{"compound": "Al2SnS4", "space_group": "I4", "method": "DFT-r2SCAN", "B0 [GPa]": 27}
{"compound": "NaHf2BO2", "space_group": "P-3m1", "method": "DFT-r2SCAN", "B0 [GPa]": 128}
{"compound": "SrCa4Ir", "space_group": "I4/m", "method": "DFT-r2SCAN", "B0 [GPa]": 18}
{"compound": "Re6OsIr", "space_group": "P-6m2", "method": "DFT-r2SCAN", "B0 [GPa]": 397}
{"compound": "WGe2", "space_group": "I4/mmm", "method": "DFT-r2SCAN", "B0 [GPa]": 191}
{"compound": "Al3O3N", "space_group": "R-3m", "method": "DFT-r2SCAN", "B0 [GPa]": 234}
{"compound": "GaSb3O6", "space_group": "P21", "method": "r2SCAN+rVV10", "B0 [GPa]": 32}
{"compound": "Cd2ZnO3", "space_group": "Imm2", "method": "DFT-r2SCAN", "B0 [GPa]": 119}
{"compound": "MgBeBN", "space_group": "P-3m1", "method": "DFT-r2SCAN", "B0 [GPa]": 175}
{"compound": "NaTa2CN2", "space_group": "P-3m1", "method": "DFT-r2SCAN", "B0 [GPa]": 188}
{"compound": "Zr4N3Cl2", "space_group": "P-3m1", "method": "r2SCAN+D4", "B0 [GPa]": 79}
{"compound": "τ4-FeAl3Si2", "space_group": "Pbcn", "method": "DFT-r2SCAN", "B0 [GPa]": 126}
{"compound": "Sr2AgCu2V3O12", "space_group": "I41/a", "method": "DFT-r2SCAN", "B0 [GPa]": 96}
{"compound": "Pt4ZnSi3", "space_group": "Pmn21", "method": "DFT-PBEsol", "B0 [GPa]": 191}
{"compound": "MgTaNb2O3", "space_group": "P4/mmm", "method": "DFT-r2SCAN", "B0 [GPa]": 217}
{"compound": "GaAlGeSiAs2", "space_group": "Pmn21", "method": "DFT-r2SCAN", "B0 [GPa]": 76}